Crystal	Symmetry	Case	Theory	Sc RMS thermal displacement per Cartesian direction at 298 K from PBEsol [Å]
ScHf2Sn	Cmcm	element: Sc	PBEsol, harmonic	0.09